Computed values

| Crystal | Space group | System | Method | Result |
|---|---|---|---|---|
| MgPd5Zn2 | I4/mmm | (100) surface, 8.2 Å film | r²SCAN | density of states N(E) averaged over approximately EF ± 0.2 eV 0.232 states/eV per atom |
| CaBi2O4 | C2/m | (001) surface plane, 12.2 Å thick film | vdW-DF3-opt2 | ionization potential 5.8 eV |